First-principles data

formula  system  method  remark  log10 γ (reaction probability per gas-phase collision with the surface, no blocking by the layer, 300 °C)
the reaction Ru(chd)(CO)3* → Ru(cyclo[CH2CHCHCHCHCH])(CO)3* + H* on Ru(10-15) precovered with 5.9 O per nm²  1.69 nm² cell, chd: 1,3-cyclohexadiene  harmonic transition-state theory on r2SCAN+rVV10//rev-vdW-DF2  the same calculation in rev-vdW-DF2 missed its lab check on clean surfaces' barriers; the layer rearranges into a higher form than its reference, and a lower one may exist; the search may have missed a lower arrangement of the layer; may be too fast, as any rise to the separated fragments isn't counted  0.0
Si$_3$H$_8$* → SiH$_3$SiH$_2$* + SiH$_3$* step on Si-terminated C54 TiSi$_2$(111) at an F pre-coverage of 15.4 nm⁻²  lateral cell area: 1.36 nm²  harmonic transition-state theory on RPBE//rev-vdW-DF2  the layer has a lower arrangement that the search missed; the surface itself rearranges; counts from the reactant's rearranged layer; the top may be too high, as its layer is in a higher form than the reactant's; may include a further rebuilding of the surface; only an estimate, as no saddle converged  -42.2